First-principles data

PBE0-D3(BJ)/SMD//B3LYP-D4 run on HF-induced splitting of Si(OH)3-OSiF3 (SiO2 model cluster) at its Si–O bond under aqueous conditions, 3 additional explicit water molecules, 1 M etchant, associative mechanism (remark: this method missed its lab check) finished: relative Gibbs energy of the pre-reactive complex (25 °C, separated reactants as zero) = 14.1 kJ/mol, Gibbs activation energy ΔG‡ of TS1 measured from the separate reactants (2 H transfers with formation of the Si-F bond, 25 °C) = 41.9 kJ/mol, ΔG of the adduct intermediate with respect to the separate reactants at 25 °C = 21.9 kJ/mol, relative Gibbs energy of TS2 (Si-O cleavage and H transfer, 25 °C, separated reactants = 0) = 44.5 kJ/mol, ΔG of the product complex vs. separated reactants (25 °C) = 2.0 kJ/mol
r2SCAN on rescaled PBEsol geometries run on Co (Fm-3m, cubic), free-standing (100) slab, 0.52 nm thick,, 3-atomic-layer-thick film (remark: not checked against measurements) finished: per-atom excess energy E_exc vs. bulk (0 K) = 0.631 eV per atom, effective surface energy γ_eff at 0 K (excess energy per nominal area) = 2.46 J m⁻²
rev-vdW-DF2 run on *CH3F → *CH3 + *F over Rh(211) (remark: not checked against measurements) finished: reaction energy with each species adsorbed separately = -1.15 eV
r²SCAN run on amorphous In2O3, O atom (bonded to 3 In; 3.31 Å from the defect) at interstitial H (charge +1; as a hydroxyl; nearest metals In at 2.7 Å, In at 2.7 Å, In at 2.7 Å, In at 2.8 Å and In at 2.9 Å) (remark: not checked against measurements; a learned potential made the glass; without the cell's charged background, about 0.2 eV higher per unit of positive charge; with the core hole its sign may differ) finished: O 1s binding energy shift without final-state effects, relative to the O average in the defect-free film = -0.32 eV, O 1s binding energy shift without final-state effects, relative to the same atom in the absence of the defect = 0.10 eV
r2SCAN+rVV10//rev-vdW-DF2 run on *CH2CHCHCHO → *CH2CHCHCO + *H over Ru(0001) (remark: not checked against measurements) finished: reaction energy with each species adsorbed separately = -0.36 eV
transition-state theory on r2SCAN+rVV10 run on amorphous Si2N2O substrate exposing 1.7 NH2, 3.4 OH and 3.4 NH sites per square nanometer, reaction N-H* + PCl3 → N-PCl2* + HCl, in-plane cell area 1.18 nm², pressure of the gas 10 Pa (remark: this method missed its lab check on sticking probabilities; its edge-sharing tetrahedra may be unusually reactive; one patch of a glass that a learned potential made; the adsorbed by-product has given its proton to another atom; the saddle covers only part of the step; the slab has a lower form) finished: log10 of the site-normalised net rate (s⁻¹) at 150 °C, parallel reactions not considered = -6.7, log10 of the site-normalised net rate (s⁻¹) at 250 °C, parallel reactions not considered = -5.6, log10 of the site-normalised net rate (s⁻¹) at 350 °C, parallel reactions not considered = -4.9, log10 of the site-normalised net rate (s⁻¹) at 450 °C, parallel reactions not considered = -4.3
transition-state theory on optB88-vdW//r2SCAN+rVV10 run on a-Al2O3 slab with 7.2 surface OH per nm², reaction [C5H7O2]* + Mo(PhEt)2 → [C5H7O2]Mo(PhEt)* + PhEt (Mo(PhEt)2 = bis(ethylbenzene)molybdenum) at a full inhibitor layer of acetylacetone (enol) (bound by Hacac + OH* → C5H7O2* + H2O; 3.6 per nm²), less one molecule per cell,, in-plane cell area 1.11 nm², pressure of the gas 10 Pa (remark: not checked against measurements; a lower path may exist; from a constrained structure, not a true saddle; one patch of a glass that a learned potential made; the slab has a lower form; with estimated vibrations) finished: decadic logarithm of the reverse reaction rate constant, k in s⁻¹, at 250 °C = -3.9, log10 of the reaction probability per impingement at T = 250 °C = -24.7
HSE06 ΔSCF on r2SCAN+rVV10 geometries run on (101) surface of α-cristobalite SiO2 with a single-silanol density of 4.9 nm⁻², O atom (in a molecule with no bond to the surface; bonded to S; accepting 2 H bonds from O) of intact adsorbed MeSO3H, adsorbed at an areal density of 0.61/nm² (remark: its lab check passed, but had no case like this) finished: O 1s core ionization energy (relative to the vacuum level of the surface with no adsorbate, calibrated using one experimental peak) = 537.98 eV, O 1s core-level shift with respect to the substrate line = 0.02 eV
B3LYP-D4/C-PCM with no outer waters run on [BiCl5(H2O)]2− in water, singlet with an octahedral ligand arrangement finished: shortest bond distance d(Bi–Cl) = 2.655 Å, longest Bi–Cl bond length = 2.767 Å, Bi–OH₂ distance = 2.686 Å
r2SCAN + T-matrix and Boltzmann transport run on cubic diamond (C), substitutional Cl, +1 charge state, 1 × 10²⁰ defects per cm³, excluding phonon scattering by free carriers (remark: this method missed its lab check on dopants that give free carriers) finished: relative decrease in lattice thermal conductivity κL at 300 K = 79 %, increase in thermal resistivity at 300 K = 1.7 m K/kW
RPBE//r2SCAN+rVV10 run on Si(100)-(2×1), with one F on each dimer atom, etch step (*O)(*Si)(*SiF)SiF + HF(g) → (*Si)(*SiF)SiF2···*OH (HF adding across the Si-O back bond; O inserted in one of its back bonds), 1.18 nm² cell (remark: not checked against measurements) finished: adsorption energy E_ads before reaction (negative = exothermic) = -0.01 eV, reaction energy from separated reactants to product = 0.67 eV, reaction energy from separated reactants to product at the most favorable site found = 0.50 eV
harmonic transition-state theory on rev-vdW-DF2 run on detachment of CO from surface-bound W(CO), with both CO and W staying adsorbed, on W(110) (remark: this method missed its lab check on barriers) finished: log10 of the rate constant of the forward reaction in s⁻¹ at 200 °C = 11.6, log10 of the rate constant of the forward reaction in s⁻¹ at 300 °C = 11.8, log10 of the rate constant of the forward reaction in s⁻¹ at 400 °C = 12.0, log10 of the reverse rate coefficient in s⁻¹ per surface site at 300 °C, for unit coverages of the reacting species = 12.0
r2SCAN+rVV10 run on wurtzite AlN containing 8.33 at.% yttrium relative to total cations, zero stress, one Al44Y4N48 special quasirandom structure (SQS), single-domain finished: piezoelectric tensor component e33 at fixed internal coordinates = -0.46 C/m², internal-strain contribution to the piezoelectric constant e33 = 2.17 C/m², C33 (clamped-ion) = 437 GPa
r2SCAN+rVV10//rev-vdW-DF2 run on Al/Rh-terminated RhAl(110) with adsorbed O2 (remark: the same calculation in rev-vdW-DF2 missed its lab check on binding energies; some starts fell apart, so it may be short-lived) finished: G_ads (harmonic), 10 Pa, 200 °C = -0.14 eV, G_ads (harmonic), 10 Pa, 300 °C = 0.11 eV, G_ads (harmonic), 10 Pa, 400 °C = 0.36 eV
ωB97M-V//ωB97X-D3(BJ) run on gas-phase dissociation Mg(NEtMe)(OH)⁻ → Mg(OH)⁻ + NEtMe (remark: not checked against measurements) finished: 0 K dissociation energy = 1.98 eV
ωB97M-V/SMD//B3LYP-D4 with no outer waters run on aqueous [Fe(C2O4)(H2O)4]⁺, octahedral, sextet, ligand bound by 2 carboxyl O; ligand, in any protonation state: oxalate finished: E(HOMO) = -10.288 eV, orbital energy of the possibly diffuse LUMO = -1.857 eV, solvation energy ΔE_solv in implicit solvent = -542.9 kJ/mol, molecular dipole moment referenced to the center of mass = 29.30 D
r2SCAN on HSE06 geometries run on β-Ga2O3 (C2/m, monoclinic), Al-vacancy pair (Al_Ga–V_Ga), charge -1, spin 1, on the Ga site with 4 O at a mean 1.84 Å and the Ga site with 4 O at a mean 1.84 Å, about C2h symmetry, nucleus: Ga with 4 O at 1.82 to 1.86 Å, 4.28 Å from the atom with the most spin, mean of 2 alike (remark: the isotropic part lacks core polarization; in a test radical the isotropic part was over 25% off the all-electron value) finished: A_iso(⁶⁹Ga) = -2.90 MHz, ⁶⁹Ga anisotropic hyperfine parameter b (A∥ = a + 2b) = 0.21 MHz
r2SCAN+rVV10 run on wurtzite ZnO containing 75 at.% magnesium relative to total cations, fully relaxed Mg36Zn12O48 supercell, one special quasi-random structure finished: theoretical density = 3.584 g/cc, effective polar phonon frequency perpendicular to c = 498 cm-1, effective polar-mode frequency along the c-axis = 435 cm-1
scalar-relativistic MP2 run on P–In pair (neutral atoms, isolated), zero of energy at infinitely separated atoms, lowest electronic state obtained (remark: not checked against measurements) finished: E_int at R = 0.6 Å = 796.0 eV, E_int at R = 0.7 Å = 487.1 eV, E_int at R = 0.8 Å = 292.7 eV, E_int at R = 0.9 Å = 177.6 eV, E_int at R = 1 Å = 110.7 eV, E_int at R = 1.1 Å = 70.85 eV
LDA run on tetragonal (P42/nmc) Hf0.25Zr0.75O2 with Ce on 3.12% of the cation sites, stress-free, one quasi-random Zr24Hf7CeO64 cell (remark: not checked against measurements) finished: one third of the trace of the optical dielectric tensor = 5.60
ωB97M-V/SMD//B3LYP-D4 with no outer waters run on aqueous [Al(C2H5O7P2)(OH)(H2O)3]⁻, octahedral, singlet, ligand bound by 2 phosphoryl O, protonated at alcohol O and phosphoryl O; ligand, in any protonation state: 1-hydroxyethane-1,1-diphosphonate finished: Al IAO atomic charge = 1.43 e, intrinsic atomic orbital charge on the 1-hydroxyethane-1,1-diphosphonate ligand = -2.38 e, ⟨q_IAO⟩ of the H₂O ligands = 0.16 e, net IAO charge on coordinated hydroxide = -0.54 e, IAO charge on the most positive H = 0.445 e
B2GP-PLYP-D3(BJ)//ωB97X-D3(BJ) run on the gas-phase ion-pair formation e⁻ + TiOCl → TiCl⁺ + O⁻ + e⁻ (remark: not checked against measurements) finished: Eth (thermochemical, 0 K) = 12.74 eV
r2SCAN+rVV10 run on initially bare wurtzite ZnO(10-10), after adsorbing 8.9 H per nm², reaction H(g) → H(surface), 1.34 nm² cell (remark: not checked against measurements) finished: avg. reaction energy, zero to current coverage = -2.65 eV
HSE06 run on substitutional Ga on an Hf site near the amorphous HfO2/amorphous InGaZn4O7 interface, site in the amorphous HfO2 film, 6.1 Å off interface 1, CN = 7 (O) (remark: one site in one model; includes a wider rearrangement of the stack; this method missed its lab check) finished: thermodynamic transition level ε(+1/-1) relative to the valence band maximum of amorphous InGaZn4O7 = 1.68 eV, thermodynamic transition level (+1/-1), energy below the conduction band minimum of amorphous InGaZn4O7 = 0.79 eV, thermodynamic transition level ε(+1/-1) relative to the valence band maximum of amorphous HfO2 = 1.56 eV, thermodynamic transition level (+1/-1), energy below the conduction band minimum of amorphous HfO2 = 4.00 eV